Simulation summary

Within PET-OMAD-S (machine-learned potential), the v_Pt^0 defect in orthorhombic Sc2IrPt [#65] (vs. pure elements, 32 atoms/cell) is found to have a formation energy of 2.14 eV. Within r²SCAN, the (010) surface of Zr3Ti2N5 [Immm] (6.7 Å film) is found to have a surface energy of 1.47 J m⁻². Mn substituting for Cu in Ba2ThCu2S5 [C2/m] (1 in 6) was studied in r2SCAN+rVV10, where its cell spin magnetic moment equals 4 μB and its highest spin moment of any atom equals 3.939 μB. The (010) surface of monoclinic Rb2CaZn2Se4 [#12] (6.2 Å slab) was studied in HSE, where its E_vac − E_CBM equals 2.68 eV. Zn substituting for Al in InGaAl2P4 [I-42m] (1 in 16) was studied in r²SCAN, where its substitution energy equals 1.67 eV. Within MACE-MPA-0 (machine-learned potential), a neutral Ir vacancy in Y2VIr3 [R-3m] (24-atom cell, from the pure elements) is found to have a formation energy of 2.79 eV. Within SG4, a free-standing 2D crystal of orthorhombic ScOCl [#59] (1-layer) is found to have an E_vac − E_CBM of 3.90 eV. A free-standing 2D crystal of orthorhombic TiCl2 [#42] (4L) was studied in r²SCAN, where its E_vac − E_VBM equals 4.29 eV.